Calculated properties

formula & space group & theory & average distance from Se to its 9 nearest neighbors [Å] \\
\hline
Sc8TeSe3 & Amm2 & r²SCAN & 2.875 \\